DFT results

| crystal | symmetry | system | theory | result | measured |
|---|---|---|---|---|---|
| Be(OCN)2 | P-4m2, no. 115 | - | r2SCAN+rVV10 | cell volume per atom 11.4 A^3/atom | - |
| LaIr2Ga3 | P6/mmm, no. 191 | - | r²SCAN | computed bandgap 0.00 eV | - |
| Cs4I3F | I-4m2, no. 119 | - | HSE06 | computed bandgap 4.58 eV | - |
| NaMnO4 | I4_1/a, no. 88 | spin-unpolarized | r²SCAN | computed minimum vertical gap between the valence and conduction bands 1.83 eV | - |
| Zr2TiO2Se4 | P-3m1 | - | the learned potential PET-MAD, at its own relaxed structure and not DFT's | average atomic volume at the MLIP-relaxed geometry 20.29 A^3/atom; ΔE_f (MLIP-only relaxation) -2.174 eV/atom; MLIP E_hull (MLIP-relaxed structure) 40 meV/atom | - |
| KGd2Cl4F3 | Cmmm, no. 65 | - | r²SCAN | theoretical density 3.81 g/cc; energy relative to competing phases 55 meV/atom; E_coh 4.90 eV/atom | - |
| Sr2SnS4 | Ama2 | - | r²SCAN | net magnetic moment μ 0.00 μ_B/atom | - |
| Mn2Be3Si | P6_3/mmc, no. 194 | - | r²SCAN | shear modulus 145.9 GPa; tensile modulus 324 GPa | - |
| Cs2Te | Pnma | no spin | PBE | ΔH_f -1.02 eV/atom | Cs2Te (Pnma): formation enthalpy = -361.42 kJ/mol (solution calorimetry) |
| CH2I2 | Fmm2, no. 42 | - | r2SCAN+D4 | theoretical density 3.95 g/cc; energy relative to competing phases 201 meV/atom | - |
| Si2ON2 | I4/m | no spin | r²SCAN | ΔH_f -1.78 eV/atom | Si2ON2 (sinoite, Cmc21): formation enthalpy = -887.5 kJ/mol, or -1.84 eV/atom (298.15 K) |
| ordered BaHf0.5Zr0.5O3 | Fm-3m, no. 225 | - | r²SCAN | computed bandgap 3.94 eV | - |